DFT results

The reaction O-Hf(NEt2)3* + H2O → O-Hf(NEt2)2(OH)* + HNEt2 (co-reactant's ligand exchange; following O-H* + Hf(NEt2)4 → O-Hf(NEt2)3* + HNEt2; the grafted Hf is bonded to one O and one OH of the surface) on α-cristobalite SiO₂(101) surface with a single-silanol density of 4.9 nm⁻² (1.63 nm² surface cell) was studied in r2SCAN+rVV10, where its Hf-O distance at the transition state (a bond that the reaction forms) equals 3.19 Å, its H-O distance at the transition state (a bond that the reaction forms) equals 1.65 Å, its H-N distance at the transition state (a bond that the reaction forms) equals 1.76 Å, its O-H distance at the transition state (a bond that the reaction breaks, shorter of two) equals 0.99 Å, its O-H distance at the transition state (a bond that the reaction breaks, longer of two) equals 1.01 Å and its Hf-N distance at the transition state (a bond that the reaction breaks) equals 2.11 Å.

HfCl4 adsorbed on a full inhibitor layer of bis(dimethylamino)dimethylsilane (bound by SiMe2(NMe2)2 + H* → SiC4H12N* + C2H7N; 2.0 per nm²) on a-TiO₂ with an OH site density of 4.1 sites/nm² (1.46 nm² supercell) was studied in transition-state theory on optB88-vdW//r2SCAN+rVV10 (remark: not checked against measurements; one patch of a glass that a learned potential made; with estimated vibrations), where its Arrhenius activation energy of molecular desorption (250 °C) equals 1.22 eV, its log10 of the rate constant of molecular desorption in s⁻¹ (150 °C) equals 3.3, its log10 of the rate constant of molecular desorption in s⁻¹ (250 °C) equals 6.1 and its log10 of the rate constant of molecular desorption in s⁻¹ (350 °C) equals 8.0.

The 13 O atoms (those within 4 Å of the defect) at interstitial H (charge -1; as H on metal; nearest metals Ga at 1.5 Å, Zn at 2.7 Å, Ga at 2.8 Å, Ga at 3.0 Å and In at 3.0 Å) in low-density amorphous InGaZnO₄ (5.24 g/cm³) was studied in DFT (r2SCAN) (remark: not checked against measurements; a learned potential made the glass; usually not the lowest form at this charge; without the cell's charged background, about 0.2 eV higher per unit of positive charge), where its mean initial-state O 1s binding-energy shift (relative to the same atoms without the defect) equals 0.09 eV.

Within r2SCAN-D4//ωB97X-D3(BJ), the gas-phase dissociative electron attachment e⁻ + EtOH → OEt⁻ + H (parent molecule: ethanol) (remark: not checked against measurements) is found to have a thermochemical threshold energy at 0 K of 2.62 eV.

Within hybrid DFT (HSE06), an O vacancy near the interface of amorphous Al2O3 on amorphous InGaZn4O7 (0.1 Å into the amorphous Al2O3 from interface 1, at a site bonded to 2 Al + 2 Zn) (remark: one site in one model; a nearby site is lower; a lower state of another sort isn't counted; not converged with the cell's size; a lower structure may be missing; this method missed its lab check) is found to have an effective correlation energy U (charge +1) of -1.03 eV.

Within rev-vdW-DF2, solid Hf(C8H8F3)2Cl2 (C8H8F3 has SMILES FC(F)(F)CC[c-]1cccc1) (molecular solid, space group: C2/c, formula units per primitive cell: 2, packing: hypothetical, from the Zr analog) is found to have a density of 2.177 g/cm³ and a lattice constant along the unique axis of 6.589 Å.

gaseous Al(NH3) (name: amminealuminium) was studied in ωB97M-V//ωB97X-D3(BJ) (remark: not checked against measurements; a structure keeps a stray imaginary mode), where its vertical ionization energy equals 4.67 eV, its adiabatic ionization energy equals 4.71 eV and its adiabatic electron affinity (the anion is in loosely held pieces) equals 0.04 eV.

The reaction Zr(acac)4* → Zr vacancy + Zr(acac)4(g) at a top Zr atom (originally bonded to already come out onto the surface, 6.4 Å from its site, and has 6 F) on ZrO₂(-111) (monoclinic, fluorinated surface, 18.0 F/nm²) (reconstructed surface, 1.33 nm² cell) was studied in ωB97M-V//r2SCAN+rVV10 (remark: not checked against measurements; a state may be metastable; crowded by its periodic images; includes a rearrangement of the surface; the surface has many rebuilt forms, and lower ones may exist; the surface is metastable, as it has a lower form), where its desorption energy of the etch product equals 3.65 eV.

Within harmonic transition-state theory on r2SCAN+rVV10//rev-vdW-DF2, CNH* → NH* + C* on Al/Ir-terminated IrAl(110) (remark: the same calculation in rev-vdW-DF2 missed its lab check on barriers) is found to have a log10 of the forward rate constant in s⁻¹ (200 °C) of -10.0, a log10 of the forward rate constant in s⁻¹ (300 °C) of -6.3, a log10 of the forward rate constant in s⁻¹ (400 °C) of -3.7 and a log10 of the backward rate constant in s⁻¹ (300 °C, per site at unit coverages) of 2.0.

O bound to the Al vacancy in PtAl₂ (platinum dialuminide) in Fm-3m, cubic (O with 3 Al neighbors, one Pt vacates its site to form the antisite Pt_Al, incl. vacancy formation, μ_O from the H₂O/H₂ couple, μ_Al from pure Al) was studied in DFT (r2SCAN) (remark: not checked against measurements), where its solution energy (without zero-point energy) equals 2.27 eV and its solution energy (with zero-point energy) equals 2.04 eV.

a free-standing (001) film of 2 cation layers cut from antipolar orthorhombic (Pbca) ZrO2 (indexed on a 10.1 × 5.3 × 5.1 Å cell, bare) was studied in r2SCAN+rVV10 (remark: not checked against measurements; the film left that phase as it relaxed, and what it became depends on the search), where its mean cation Bader charge in cation layer 1 (counted from the surface, mean of both faces) equals 2.60 e.

Within RPBE//rev-vdW-DF2, the reaction Sc(Cp)* → Sc* + (Cp)* on Sc/Si-terminated ScSi(010) (axes c < a < b) (remark: this method puts whole depositions too far uphill; the program warned about an electronic state) is found to have a reaction energy (each species adsorbed separately) of 0.86 eV.

Within DD-r2SCAN, a Li atom occupying a Hf lattice site in monoclinic hafnium oxide in P2₁/c, monoclinic (most stable configuration of each charge state) (remark: not checked against measurements) is found to have a relaxation volume (charge -3, Fermi level at the valence band top) of 7.7 Å³, a relaxation volume (charge -3, Fermi level at the conduction band bottom) of 3.9 Å³, a slope of the formation energy with tensile biaxial strain in the (001) plane (charge -3, Fermi level at the valence band top) of -145 meV/% and a slope of the formation energy with tensile strain under uniaxial stress along [100] (charge -3, Fermi level at the valence band top) of -161 meV/%.

w-AlN:Gd with Gd at 8.33% of cation sites ((0001) film, +1% biaxial strain, Al₄₄Gd₄N₄₈ SQS cell, homogeneous polarization switching via the h-BN-like structure) was studied in DFT (r2SCAN), where its spontaneous polarization (half the charge switched along c) equals 122.3 μC/cm².

Within hybrid DFT (HSE06), a Fe atom occupying a Si lattice site in sinoite (disilicon dinitride oxide) (charge +1, spin 3/2, about C1 symmetry, nucleus: Si with 1 O at 1.61 Å and 3 N at 1.71 to 1.76 Å, 2.99 Å from the atom with the most spin) (remark: the ground state is unsure; the isotropic part lacks core polarization) is found to have an isotropic ²⁹Si hyperfine coupling a of -5.87 MHz and an axial ²⁹Si hyperfine coupling b (A∥ = a + 2b) of -0.81 MHz.

Within rev-vdW-DF2, C atom detachment from a C6* chain to give CCCCC* + C* on Rh(111) (chain-C6: a chain of bare carbon atoms) is found to have a C-C distance in the transition state (breaking bond) of 2.05 Å, a magnitude of the transition state's imaginary frequency (rigid slab) of 373 cm-1, a net Bader charge on the adsorbate in the transition state of -1.17 e and a zero-point correction to the forward barrier of -0.04 eV.

The reaction [C5H7O2]* + Mo(NtBu)2(NMe2)2 → NMe2* + [C5H7O2]Mo(NtBu)2(NMe2)* (Mo(NtBu)2(NMe2)2 = bis(tert-butylimido)bis(dimethylamido)molybdenum) at a full inhibitor layer of acetylacetone (enol) (bound by Hacac → C5H7O2* + ½ H2; 2.7 per nm²) on bare W(110) (1.48 nm² cell) was studied in rev-vdW-DF2//r2SCAN+rVV10 (remark: not checked against measurements), where its reaction energy (from the separated reactants to the adsorbed products) equals 2.03 eV.

Within DFT (PBEsol), wurtzite AlN with Zn on 8.33% of the cation sites and Ti on 8.33% of the cation sites (stress-free, one quasi-random Al40Zn4Ti4N48 cell) is found to have a static permittivity perpendicular to c (at fixed strain) of 9.34 and a static permittivity along c (at fixed strain) of 12.30.

Within r2SCAN+rVV10, the reaction [C8H17S]* + Ru(EtCp)2 → EtCp* + [C8H17S]Ru(EtCp) (Ru(EtCp)2 = bis(ethylcyclopentadienyl)ruthenium) at a full inhibitor layer of 1-octanethiol (bound by OctSH → C8H17S* + ½ H2; 6.1 per nm²), less one molecule per cell, on bare Cu(111) (1.48 nm² cell) (remark: not checked against measurements) is found to have a reaction energy (from the separated reactants to the separated products) of 3.33 eV.

The reaction C6H5S* + H* → PhSH at a full inhibitor layer of benzenethiol (bound by PhSH + NH2* → C6H5S* + NH3; 3.4 per nm²) on amorphous Si3N4 with 4.3 NH2 and 4.3 NH per nm² (1.16 nm² cell) was studied in transition-state theory on ωB97M-V//r2SCAN+rVV10 (remark: r2SCAN+rVV10 missed its lab check on layers' densities and losses; from a constrained structure, not a true saddle; its edge-sharing tetrahedra may be unusually reactive; one patch of a glass that a learned potential made; the loss may only thin the layer; the slab has a lower form; with estimated vibrations), where its log10 of the net rate per site in s⁻¹, ignoring competing reactions (150 °C) equals -26.4, its log10 of the net rate per site in s⁻¹, ignoring competing reactions (250 °C) equals -17.8, its log10 of the net rate per site in s⁻¹, ignoring competing reactions (350 °C) equals -12.0 and its log10 of the net rate per site in s⁻¹, ignoring competing reactions (450 °C) equals -7.9.

Within ωB97X-D3(BJ), gaseous CClBr⁻ (doublet, anion of: bromochloromethylene) is found to have a Hirshfeld charge on the C atom of -0.37 e, a Hirshfeld charge on the Cl atom of -0.28 e, a Hirshfeld charge on the Br atom of -0.35 e, a Hirshfeld spin population on the C atom of 0.80, a Hirshfeld spin population on the Cl atom of 0.12 and a Hirshfeld spin population on the Br atom of 0.08.

Hf₀.₅Zr₀.₅O₂:Ga (Pca2₁, 6.25% cation-site substitution, 1.56% of O sites vacant for charge balance) (0% biaxial strain relative to the polar phase's (001) plane, lowest-energy orientation for this phase, one Hf₁₅Zr₁₅Ga₂O₆₃ SQS cell) was studied in r2SCAN+rVV10, where its mean Bader charge of Ga equals 2.01 e, its mean Bader charge of Hf equals 2.73 e, its mean Bader charge of Zr equals 2.69 e and its mean Bader charge of O equals -1.35 e.

gaseous SrMe2⁻ (doublet, anion of: dimethylstrontium) was studied in ωB97X-D3(BJ), where its Sr-C distance (center to ligand) equals 2.599 Å and its C-Sr-C angle equals 113 degrees.

the reaction MoF5* + SiCl3* → MoF4* + SiCl3F* on Si-terminated hexagonal MoSi2(10-11) was studied in r2SCAN+rVV10//rev-vdW-DF2 (remark: the same calculation in rev-vdW-DF2 missed its lab check; the surface itself rearranges; further bonds break past the saddle), where its activation barrier from the separately adsorbed reactants equals 1.62 eV.